First-principles data

When thermal ALD of Ru on Ru(0001) from Ru(CH3)Cp(CO)2, then HCOOH (doses: 10 Pa for 2 s then 100 Pa for 10 s, with 5 s purges) is calculated with a mean-field microkinetic model on r²SCAN+rVV10//rev-vdW-DF2 (worse than guessing on published processes) (remark: this model missed its lab check; the model has no sink for the precursor's carbon, so any that stays limits growth; no growth of Ru, with solid C favoured; that may be false, as this functional puts deposition too far uphill), the net Ru growth per cycle at 200 °C is 0.00 atoms/nm² and the net Ru growth per cycle at 300 °C is 0.00 atoms/nm².